Pd7O8 in Pm-3
functional: DFT (r2SCAN)
minimum palladium–oxygen bond distance d_min: 2.01 Å

monoclinic CrFe3As4 in Pm
functional: DFT (r2SCAN)
minimum iron–arsenic bond distance d_min: 2.37 Å
minimum chromium–arsenic bond distance d_min: 2.44 Å

orthorhombic LiVPO4 in Cmcm
functional: r2SCAN+U
minimum phosphorus–oxygen bond distance d_min: 1.52 Å
minimum lithium–oxygen bond distance d_min: 1.92 Å
minimum vanadium–oxygen bond distance d_min: 2.12 Å

rhombohedral Sr2Ni5Cu12 in R-3m
functional: DFT (r2SCAN)
smallest nickel–nickel separation d_min: 2.35 Å
minimum nickel–copper bond distance d_min: 2.42 Å
minimum strontium–nickel bond distance d_min: 3.04 Å

Cs3(NH3)4F3 in I-43d
functional: DFT (r2SCAN)
minimum nitrogen–hydrogen bond distance d_min: 1.02 Å
minimum hydrogen–fluorine bond distance d_min: 1.92 Å
minimum cesium–fluorine bond distance d_min: 3.14 Å

triclinic AlHTe in P1
functional: r2SCAN+rVV10
smallest hydrogen–hydrogen separation d_min: 0.74 Å
smallest aluminum–aluminum separation d_min: 2.56 Å
minimum aluminum–tellurium bond distance d_min: 2.67 Å

hexagonal Y3Mg3PtCuGa in P-6
functional: DFT (r2SCAN)
minimum magnesium–copper bond distance d_min: 2.69 Å
minimum magnesium–gallium bond distance d_min: 2.91 Å
minimum magnesium–platinum bond distance d_min: 2.94 Å
minimum yttrium–platinum bond distance d_min: 2.95 Å

monoclinic Na4BeF6 in Cc
functional: DFT (r2SCAN)
minimum beryllium–fluorine bond distance d_min: 1.52 Å
minimum sodium–fluorine bond distance d_min: 2.14 Å

tetragonal Cu2MgAlS4 in I-42m
functional: DFT (r2SCAN)
minimum aluminum–sulfur bond distance d_min: 2.26 Å
minimum copper–sulfur bond distance d_min: 2.30 Å
minimum magnesium–sulfur bond distance d_min: 2.43 Å

monoclinic Sc3Ru2Si4 in C2/m
functional: DFT (r2SCAN)
minimum ruthenium–silicon bond distance d_min: 2.32 Å
minimum scandium–silicon bond distance d_min: 2.73 Å

rhombohedral Bi16Te3 in R-3m
functional: r2SCAN+rVV10
smallest bismuth–bismuth separation d_min: 3.06 Å
minimum bismuth–tellurium bond distance d_min: 3.09 Å

cubic KLi4Cu3Cl12 in Im-3
functional: DFT (r2SCAN)
minimum copper–chlorine bond distance d_min: 2.25 Å
minimum lithium–chlorine bond distance d_min: 2.55 Å
minimum potassium–chlorine bond distance d_min: 3.41 Å

monoclinic AgTa4S8 in Pm
functional: r2SCAN+rVV10
minimum silver–sulfur bond distance d_min: 2.38 Å
minimum tantalum–sulfur bond distance d_min: 2.43 Å

AuGa8 in I4/mmm
functional: DFT (r2SCAN)
smallest gallium–gallium separation d_min: 2.83 Å
minimum gold–gallium bond distance d_min: 2.86 Å

MgMn2(PO4)2 in P-1
functional: r2SCAN+U
minimum phosphorus–oxygen bond distance d_min: 1.54 Å
minimum magnesium–oxygen bond distance d_min: 1.99 Å
minimum manganese–oxygen bond distance d_min: 2.10 Å

cubic Ag3ZnIn8 in Pm-3m
functional: DFT (r2SCAN)
minimum zinc–indium bond distance d_min: 2.84 Å
minimum silver–indium bond distance d_min: 2.87 Å